First-principles data

DFT-PBEsol gives AuRbTe2 (P63/mmc) a volume of 32 Å³ per atom.
DFT-PBE gives CSi6Sn (P-42m) (+0.75% uniaxial strain along [001]) a volume of 19 Å³ per atom.